Computed values

* AgHTe in No. 11: optB88-vdW arithmetic mean of the Voigt and Reuss shear moduli 12.84 GPa, modulus of elasticity (Hill average) 32.18 GPa, Poisson's ratio (Voigt–Reuss–Hill average) 0.253, longitudinal wave speed c<sub>L</sub> in a polycrystal 2.504 km s⁻¹, polycrystalline shear wave velocity 1.440 km s⁻¹, Debye temperature from elastic wave velocities 172.2 K